1. boron at the (0001)/(0001) ruthenium–titanium coincidence interface, one solute atom per 1.01 nm², matched at 16:13 surface cells, rotated by 13.9°, Ti strained by 2.2% and 2.2%: RPBE (remark: not checked against measurements; an idealized interface, with no sites tried inside the Ti) segregation energy from an interstitial site in bulk Ru (negative if bound) (most stable site) -1.41 eV